DFT results

Q: What does PBEsol ΔSCF on HSE06 geometries give for a Si atom (bonded to 4 O at 1.56 to 1.81 Å; 3.0 Å from the defect's centre; 4.8 Å into the amorphous SiO2 from the interface at the C face (000-1) of 4H-SiC) at an O vacancy (charge +2; 2.5 Å into the amorphous SiO2 from the interface at the C face (000-1) of 4H-SiC) in a stack of SiO2/4H-SiC (polar faces) (remark: atoms' shifts narrowly missed their lab check; one small model of the interface; atoms move off their sites; a final state kept from drawing electrons into an empty level; the frozen core made Si's shifts 12% too large in test molecules; includes this model's interface dipole; not converged with the cell's size)?
A: The Si 2p BE shift (reference: mean peak position inside defect-free 4H-SiC) is 4.38 eV and the Si 2p ΔBE (initial-state part, ref. mean BE inside 4H-SiC without the defect) is 2.91 eV.

Q: What does PBEsol ΔSCF on HSE06 geometries give for a Si atom (bonded to 1 O at 1.69 Å and 3 Si at 2.35 to 2.36 Å; 1.7 Å from the defect's centre; 0.7 Å into the Si from the interface) at a regular Si-Si bond with added F (charge -1; 0.3 Å into the amorphous SiO2 from the interface) in a stack of SiO2 on (001)-oriented Si (remark: atoms' shifts narrowly missed their lab check; one small model of the interface; the passivant doesn't stay bonded at the defect; the frozen core made Si's shifts 12% too large in test molecules)?
A: The Si 2p BE shift (zero at the mean line inside defect-free Si) is 0.54 eV, the initial-state Si 2p CLS vs. the mean line of the defect-free Si interior is 0.12 eV and the Si 2p XPS shift, screening part (ref. average peak position inside defect-free silicon) is 0.42 eV.